Simulation summary

At the DFT-HSE06 level, interstitial H near the interface of amorphous Al2O3 on amorphous In3GaZn2O8 (5.8 Å into the amorphous Al2O3 from interface 1, bonded to 1 O at charge +1, bonded to 2 Al at charge -1) (remark: one site in one model; a metastable level; its depth differs with its charge; this method missed its lab check; includes rebonding) shows a mass-weighted atomic displacement on charge capture or emission, ΔQ (0/-1) of 7.2 amu^½ Å. According to rev-vdW-DF2, F atom adsorbed on Ru(0001) at a F precoverage of 9.8 nm⁻² (slab cell with a surface area of 1.02 nm²) has a q_Bader(ads) of -0.54 e, a work function change upon adsorption, ΔΦ of 0.13 eV and a top harmonic vibrational frequency of the adsorbed species of 532 cm^-1. At the r2SCAN ΔSCF level, an O atom (of a hydroxyl; neighbours Ga at 1.96 Å (which has 5 O), In at 2.26 Å (6 O); H at 0.993 Å; 0.99 Å from the defect) at interstitial H (charge -1; as a hydroxyl; nearest metals Ga at 2.6 Å, In at 2.7 Å, In at 2.8 Å, In at 2.9 Å and Zn at 2.9 Å) in a-InGaZnO (In:Ga:Zn = 1:4:1) (remark: a learned potential made the glass; metals trap two of the electrons, and in HSE06 such forms are almost never as stable as charge +1; includes a lasting rearrangement of the glass; without the cell's charged background, about 0.2 eV higher per unit of positive charge) shows a core-electron binding energy shift ΔCEBE of O 1s from the O mean in the defect-free film of -0.06 eV. According to r2SCAN ΔSCF on r2SCAN+rVV10 geometries, a surface Hf atom (bonded to 6 O, and to O of the adsorbate; 1.1 Å below the adsorbate-free surface's top heavy atom) beside intact adsorbed N2O on clean monoclinic HfO2(-111) surface (surface coverage 0.76 nm⁻²) (remark: its lab check passed, but had no case like this; its calibration, in a metal, may not carry over; less sure for a transition metal in a compound) has a Hf 4f7/2 core-electron binding energy (CEBE) from the adsorbate-free substrate's vacuum level on a scale anchored to one measured line of 21.88 eV. At the one-shot HSE06 on r2SCAN+rVV10 orbitals and geometries level, the 6-cation-layer unsupported (112) slab of anatase TiO2 (space group I41/amd) (2 H2O adsorbed on each surface per 29 Å² cell) (remark: the same calculation in r2SCAN+rVV10 missed its lab check) shows a γ_surf (mean of both faces, relative to the crystal and free H2O at 0 K) of -0.2 J/m² and a mean H2O uptake energy per molecule, relative to the adsorbate-free film (negative if downhill) of -0.974 eV. According to r2SCAN-D4//ωB97X-D3(BJ), the gas-phase dissociative electron attachment e⁻ + SiH3(CH2SiMe3) → SiH2(CH2SiMe3) + H⁻ (remark: not checked against measurements) has a 0 K thermochemical limit for the reaction of 3.02 eV. At the transition-state theory on rev-vdW-DF2//r2SCAN+rVV10 level, HfCl4 adsorbed on a full inhibitor layer of dichlorodimethylsilane (bound by SiMe2Cl2 → SiC2H6* + 2 Cl*; 2.0 per nm²) on bare W(110) slab (in-plane cell area 1.48 nm²) (remark: not checked against measurements; the inhibitors move aside, over an unknown barrier; with estimated vibrations) shows an activation energy of non-dissociative desorption at 250 °C (Arrhenius) of 0.88 eV, a log10 of the molecular desorption rate constant in s⁻¹ at 150 °C of 7.8, a log10 of the molecular desorption rate constant in s⁻¹ at 250 °C of 9.9 and a log10 of the molecular desorption rate constant in s⁻¹ at 350 °C of 11.2. According to CCSD(T)//PBE0-D3(BJ), the gas-phase reaction IrCp(CO)(OH2) → IrCp(OH2) + CO (remark: not checked against measurements) has a BDE at 298 K of 272.2 kJ mol⁻¹.